compound	case	theory	electronic density of states near the Fermi level (within about 0.2 eV) [states/eV per atom]
LaIr2Al2	(100) film, about 8 Å thick (on the ordered crystal's own axes)	DFT-PBEsol	0.565